SiO2(101) (α-cristobalite, 4.9 single silanols/nm²), band of the Si-O stretch of OH bonded to Si (mixed with the motion of the slab's own bonds; 3 modes per cell) at the reacting site before the step Hf-O-H* + ZnEt2 → Hf-O-ZnEt* + C2H6 (earlier: HfCl4 binds at O-H and loses Cl as HCl, then H2O replaces the grafted group's Cl with OH, releasing HCl (three times)), supercell cross-section 1.6 nm² by r2SCAN+rVV10 => mean length of the stretching bonds 1.618 Å, Cartesian force constant between the bond's two atoms (along the bond) 27.8 eV/Å², share of the named motion in the band 63 %